A surface Zr atom (bonded to 6 O, and to N of the adsorbate; 0.8 Å below the adsorbate-free surface's top heavy atom) beside intact adsorbed SiMe3(NMe2) on clean m-ZrO₂(1̄11) (adsorption density 0.75 nm⁻²) was studied in HSE06 ΔSCF on r2SCAN+rVV10 geometries (remark: its lab check passed, but had no case like this; less sure for a transition metal in a compound), where its ΔE_B(Zr 3d5/2) relative to the substrate line equals -0.11 eV.

A Zr atom (in Cl3H2HfO3Zr; bonded to 2 O and 3 Cl) of the adsorbed product of the step Hf-O-H* + ZrCl4 → Hf-O-ZrCl3* + HCl (earlier: HfCl4 binds at O-H and loses Cl as HCl, then H2O replaces the grafted group's Cl with OH, releasing HCl (three times)) on α-cristobalite SiO2(101) with 4.9 single silanols per nm² (coverage 0.61 per nm²) was studied in PBEsol ΔSCF on r2SCAN+rVV10 geometries (remark: not checked against measurements; the product may have lower forms; less sure for a transition metal in a compound), where its Zr 3d5/2 core-level shift with respect to Zr bound to 4 Cl atoms in gaseous ZrCl₄ equals -1.16 eV.